| Compound | Symmetry | Case | Theory | Remark | Result | experiment |
|---|---|---|---|---|---|---|
| Cu2ZnSiTe4 | Ama2 | - | LAK | - | computed band gap 0.6 eV | Cu2ZnSiTe4 (tetragonal, I-42m): band gap 1.47 eV |
| Si3CO8 | C2 | - | r2SCAN+D3(BJ) | - | volume 14 Å³ per atom | - |
| C9H8BrNO2 | P-1 | under 2 GPa | r2SCAN+D3(BJ) | doubtful: the cell isn't fully relaxed | mean electron mass 5.84 electron masses | - |
| Nd2Co2Al | Immm | under 5 GPa | BEEF-vdW | - | net moment 1.3 μB per atom | - |
| Nb2TiMoSe8 | Pmm2 | - | SCAN | doubtful: it includes the strain energy of another functional's geometry | energy of formation -0.9 eV per atom | - |
| PtCoNiSi6 | Imm2 | - | MACE-MPA-0 (machine-learned potential) | - | lowest optical phonon at the zone centre (negative if imaginary) 77.27 cm⁻¹ | - |
| IrRhNi2Al4 | R-3m | - | HSE | - | volume 13 Å³ per atom | - |
| L12 Ag3In | - | +3.6% axial strain along [111] at fixed cross-section | r²SCAN | - | mean distance to the nearest neighbour 2.961 Å; shortest distance from Ag to its first shell of neighbours 2.961 Å; longest distance from Ag to its first shell of neighbours 3.033 Å | - |
| SnPt2O6 | C2/m | +4.5% shear, axes [001] and [010] | r2SCAN+D3(BJ) | doubtful | mean electron mass 1.17 electron masses | - |
| Ti3NbCu2 | P4/mmm | (100) in-plane biaxial strain of +1.2% | PET-OMat-S (machine-learned potential) | - | volume 16 Å³ per atom | - |
| VCrB2 | Amm2 | +1.5% biaxial strain in the (001) plane | r²SCAN | - | lattice constant a 2.971 Å; lattice constant b 3.018 Å; lattice constant c 7.844 Å; density 5.881 g/cm³; mean distance to the nearest neighbour 2.003 Å; shortest distance from Cr to its first shell of neighbours 2.213 Å | - |
| MgZnGaAl2 | I4mm | - | HSEsol | - | computed band gap 0.0 eV | - |
| ordered Hf0.75Zr0.25Se2 | Pmmm | - | GGA-PBEsol | doubtful: it relaxed to a cell whose proportions differ from the given one's by over 8% | density of states within about 0.4 eV of the Fermi level 0.442 states/eV per atom | - |
| Hg2PoTe | P4/mmm | ε_[110] = +3%, uniaxial | HSE | - | density of states within about 0.2 eV of the Fermi level 0.479 states/eV per atom; mean Fermi velocity 7.695 10⁵ m/s; uniaxial stress, positive in tension 2.009 GPa | - |
| MnFeCo2Ni | Fmm2 | - | r²SCAN | doubtful: it includes the strain energy of another functional's geometry | energy of formation 0.1 eV per atom | - |
| SiSe2 | P-3m1 | - | HSE06+D3(BJ) | - | computed band gap 1.1 eV | SiSe2 (phase not stated): band gap 2.4 eV |
| Cu6InSn | P-6m2 | - | SevenNet-l3i5 (machine-learned potential) | - | volume 14 Å³ per atom | - |
| Cs2CdTiO4 | I-4 | - | r²SCAN | - | mean electron mass 0.60 electron masses | - |
| LiYbSe2 | R-3m | cell parameters taken from LiYbS2 | BEEF-vdW | - | mean electron mass 0.36 electron masses | - |
| HfV4CN4 | R3m | - | PBEsol+DMFT | - | largest lasting moment of a d shell in the paramagnet 0.635 μB; largest instantaneous moment of a d shell 1.852 μB; mass enhancement of the quasiparticles 1.563 | - |
| Ag4Mg5Al | P4/mmm | - | vdW-DF-cx | - | density of states within about 0.2 eV of the Fermi level 0.289 states/eV per atom | - |
| HgCd4Se2Te3 | R3m | - | HSE | - | density 6.038 g/cm³; mean distance to the nearest neighbour 2.747 Å; lattice constant a 4.526 Å; lattice constant c 55.39 Å; mean distance from the Cd site to its 4 nearest neighbours 2.773 Å | - |
| B2CS | I-42d | - | SevenNet-0 (machine-learned potential) | - | shear modulus (Hill average) 103.3 GPa; Young's modulus (Hill average) 260.8 GPa; elastic constant C11 293.3 GPa; elastic constant C12 134.3 GPa; elastic constant C13 126.4 GPa; elastic constant C33 283.7 GPa | - |
| Tl2TaSBr5 | I4mm | - | HSE | doubtful | hole mass (harmonic mean over directions) 1.513 m_e | - |
| Ga4TeSeS2 | - | sheet, +0.75% uniaxial strain along a shortest lattice vector | MS2 | doubtful | electron affinity 3.9 eV | - |
| YAuO2 | P6_3/mmc | - | PET-OMAD-S+D3(BJ) (machine-learned potential) | - | volume 16 Å³ per atom | - |
| Zr3MoC4 | I4/mmm | - | GGA-PBEsol | without LO-TO splitting | top optical phonon 635 cm⁻¹ | - |
| Mg6BiSbN | F-43m | (001) in-plane biaxial strain of +1% | LAK | - | density of states within about 0.2 eV of the Fermi level 0.411 states/eV per atom | - |
| LaYTa2O8 | P2 | +1.2% shear, axes [010] and [001] | HSE | - | computed band gap 5.6 eV | - |
| LiHgSeH | R-3m | - | r2SCAN+rVV10 | doubtful: it includes the strain energy of another functional's geometry | energy of formation -0.3 eV per atom | - |
| CB4Cl6O | R3m | under 1 GPa | BEEF-vdW | - | mean electron mass 3.53 electron masses | - |
| half-Heusler TiNiGe | F-43m | - | GGA-PBEsol | without LO-TO splitting | top optical phonon 289 cm⁻¹ | - |